First-principles data

We ran r²SCAN ΔSCF on r²SCAN+rVV10 geometries on a surface Ti atom (bonded to 5 N, and to Al of the adsorbate; 0.1 Å below the adsorbate-free surface's top heavy atom) beside the adsorbed product of the step AlMe2Cl → AlMeCl* + Me* on clean (100) surface of TiN (areal coverage of 0.86 per square nanometer) (remark: its lab check passed, but had no case like this; the program warned about the relaxation's electronic state; its calibration, in a metal, may not carry over; the product may have lower forms) and found that its Ti 2p3/2 core-level binding energy relative to EF (calibrated against one experimental peak) is 454.63 eV.

When a surface Ti atom (bonded to 5 O, and to N of the adsorbate; 0.7 Å below the adsorbate-free surface's top heavy atom) beside intact adsorbed N2H4 on bare anatase TiO2(101) (coverage 0.86 per nm²) is calculated with PBEsol ΔSCF on r²SCAN+rVV10 geometries (remark: its calibration, in a metal, may not carry over; less sure, as electrons probably drifted into a level that the hole pulls down; less sure for a transition metal in a compound), the Ti 2p3/2 BE (vs. E_vac of the adsorbate-free surface, one-point calibration to experiment) is 462.83 eV.